Computed values

Compound	Symmetry	Theory	Result
CrTmB₄	Pbam	r²SCAN	elastic constant (C11) 533 GPa; elastic constant (C12) 75.7 GPa; elastic constant (C13) 69.9 GPa; elastic constant (C22) 529 GPa; elastic constant (C23) 75.8 GPa; elastic constant (C33) 417 GPa
Zn₅LaCa₄	P4/mmm	r²SCAN	mean Bader charge (Ca) 1.29 e; mean Bader charge (La) 1.11 e; mean Bader charge (Zn) -1.26 e
GaPtRhSc	I4̄m2	r²SCAN	unscreened plasma energy of free electrons 5.32 eV; least unscreened plasma energy over polarisations 2.62 eV; lowest plasmon 14.04 eV; sunlight absorbed by an opaque piece 43 %; daylight through a 10 nm film 24 %; width of hyperbolic range 0.00 eV
GaCuCa	Pnma	r²SCAN	plasma frequency 4.01 eV; rms Fermi velocity 5.44 ×10⁵ m/s; resistivity times mean free path 18.1 ×10⁻¹⁶ Ω m²; lowest plasma frequency 3.43 eV; highest plasma frequency 4.45 eV; resistivity times mean free path along best axis 15.1 ×10⁻¹⁶ Ω m²
Au₅MgY₄	P4/mmm	r²SCAN	reflectance (450 nm) 37 %; reflectance (550 nm) 53 %; reflectance (633 nm) 65 %; reflectance (650 nm) 66 %
As₄Se₂S₃	C2/c	r2SCAN+rVV10	mean Bader basin volume (As) 21.1 Å³; mean Bader basin volume (Se) 30.2 Å³; mean Bader basin volume (S) 28.5 Å³
Ca3WN3	P63/m	r²SCAN	states at the Fermi level per eV per atom of its element (Ca 3d) 0.33; states at the Fermi level per eV per atom of its element (W 5d) 0.38; states at the Fermi level per eV per atom of its element (N 2p) 0.067
Ga₂RuLu	P2₁/m	r²SCAN	plasma frequency 3.55 eV; rms Fermi velocity 4.42 ×10⁵ m/s; resistivity times mean free path 18.3 ×10⁻¹⁶ Ω m²; lowest plasma frequency 3.16 eV; highest plasma frequency 4.18 eV; resistivity times mean free path along best axis 12.8 ×10⁻¹⁶ Ω m²